First-principles data

Q: What does optB86b-vdW give for a parallel bilayer of InSe in AbbA AbbA stacking (under a vertical pressure of 2 GPa, sites lettered from the bottom, anions in capitals) (remark: not checked against measurements; sensitive to the choice of valence shells)?
A: The energy (enthalpy) relative to AbbA BccB stacking is 222.27 meV per unit cell and the interlayer spacing between the facing atomic planes is 3.454 Å.